Simulation summary

Within v2-sregTM, ZrLaBa2O6 [C2/m, No. 12] (-1.6% uniaxial deformation along [010]) is found to have a mean density of states in a window of roughly ±0.2 eV centred on EF of 1.076 states/eV per atom.
CdTiTa [P4/nmm] was studied in HSE12s, where its mean density of states in a window of roughly ±0.2 eV centred on EF equals 0.500 states/eV per atom.
Within r²SCAN+rVV10, IrTiGe [P-6m2, No. 187] is found to have a mean density of states in a window of roughly ±0.2 eV centred on EF of 0.643 states/eV per atom and an average Fermi velocity of 4.383 10⁵ m/s.
Within r²SCAN, WYMgCaO6 [Cm, No. 8] is found to have a mean density of states in a window of roughly ±0.2 eV centred on EF of 0.432 states/eV per atom.